formula, symmetry, case, method, DOS within ~0.4 eV of E_F [states/eV per atom]
RuIrO₄, "Cmmm, #65", "neutral vacancy on the O sublattice (next to 2 Ir and 1 Ru), biaxially strained by -1.5% in the (100) plane (tetragonal {110}), cell of 24 atoms", SCAN, 0.482
LaAgSb2, P4/nmm, "neutral La vacancy, 32-atom cell", vdW-DF2, 0.470